First-principles data

compound  symmetry  system  method  volume [Å³/atom]
ZnCd<sub>2</sub>SSe<sub>2</sub>  P3m1, no. 156  -  PBEsol  20
InGa<sub>2</sub>Al<sub>3</sub>Sb<sub>6</sub>  P3m1, no. 156  at 3 gigapascals  MACE-MPA-0 (machine-learned potential)  29